Calculated properties

| compound | symmetry | system | method | remark | result |
|---|---|---|---|---|---|
| ZrCuPb | No. 194 | - | PBE | doubtful | density of states within about 0.2 eV of the Fermi level 0.350 states/eV per atom |
| PbSbAsO6 | P312 | +2.4% biaxial strain in the (0001) plane | PBEsol | - | volume 14.1 Å³/atom |